First-principles data

Al2N4SiZn in I-42m
functional: GW (G0W0@r2SCAN)
calculated band-gap energy: 4.90 eV

Br6GeRbSb in P312
functional: DD-PBE0
calculated band-gap energy: 4.19 eV

SrNi2Si in R-3m
functional: r2SCAN
calculated band-gap energy: 0.00 eV

Ge2In4STe in I-4
functional: HSE06
calculated band-gap energy: 0.39 eV

CsLi2RbTe2 in P4mm, lattice fixed to that of CsRbLi2Se2
functional: r2SCAN
calculated band-gap energy: 2.52 eV

AgZn5 in P4/mmm
functional: LDA (VWN)
calculated band-gap energy: 0.00 eV

CaN2Pb in I-42d
functional: HSE06
calculated band-gap energy: 1.35 eV

Al2BiGa2P3 in P3m1
functional: PBEsol
calculated band-gap energy: 0.00 eV

2H-WTe2 in P63/mmc
functional: rVV10
calculated band-gap energy: 0.80 eV
measured: WTe2 (1T', 6-layer polytype): band gap 0.06 eV (quantum spin Hall monolayer on bilayer graphene/6H-SiC, ARPES)

S3Se3WZr2 in P3m1
functional: LAK
calculated band-gap energy: 0.00 eV

BaRbSb in P4/nmm
functional: MGGAC
calculated band-gap energy: 1.73 eV

rock-salt CaO in Fm-3m, +2% biaxial strain in the (110) plane, other dimensions held
functional: PBEsol0
calculated band-gap energy: 5.92 eV
measured: unstrained CaO (Fm-3m): band gap 7.0 eV

Ga3In3P4Sb2 in P3m1, applied [11-20]–[1-100] shear of +4.5%
functional: GAM
calculated band-gap energy: 0.00 eV

LiRbTe in P4/nmm
functional: HSE06
calculated band-gap energy: 3.08 eV

GaInSTe in P-3m1, -1% biaxial strain parallel to (0001)
functional: LDA (VWN)
calculated band-gap energy: 0.00 eV

SnCdS2 in P3m1
functional: HSE06
calculated band-gap energy: 1.56 eV

Ni3PdSi4 in Amm2, +1% biaxial strain parallel to (100)
functional: HSE12s
calculated band-gap energy: 0.00 eV

CaCsRbSe4Th in P2/m
functional: PBEsol+SOC
calculated band-gap energy: 1.82 eV

K2LiInCl6 in P-3m1
functional: HSE06
calculated band-gap energy: 4.88 eV

Sn2Pb3Si3 in Cmm2, +1% biaxial strain in the (001) plane
functional: r2SCAN
calculated band-gap energy: 0.00 eV

FeTi2V3 in R-3m
functional: r2SCAN
calculated band-gap energy: 0.00 eV

ordered Sc0.5In0.5N in R-3m, +1.6% biaxial strain parallel to (0001)
functional: r2SCAN
calculated band-gap energy: 2.32 eV

Pt2RbSe3 in R-3m
functional: r2SCAN+D3(BJ)
calculated band-gap energy: 1.14 eV

ordered Rb2Se0.5Te0.5 in R-3m, -3.6% (11-20) biaxial strain, out-of-plane dimension fixed
functional: PBEsol
calculated band-gap energy: 1.89 eV

AlCu6Zr in P4/mmm, lattice fixed to that of ZrNi6Al
functional: HSE06
calculated band-gap energy: 0.00 eV

Si3Ge in Fm-3m, on the lattice of Ga3Ge
functional: r2SCAN
calculated band-gap energy: 0.00 eV

Cu2S3SeSiZn in Cm
functional: GW (G0W0@PBEsol)
calculated band-gap energy: 1.82 eV

Co2In2Sr in I4/mmm
functional: HSE06
calculated band-gap energy: 0.00 eV

dititanium carbide in P-3m1
functional: mBEEF
calculated band-gap energy: 0.00 eV

HfS3Se3Ti2 in P3m1
functional: PBEsol+SOC
calculated band-gap energy: 0.00 eV

K2In2SiGe3O12 in P1
functional: LDA
calculated band-gap energy: 2.73 eV

AlAuS2 in I-42d
functional: HSE06
calculated band-gap energy: 1.90 eV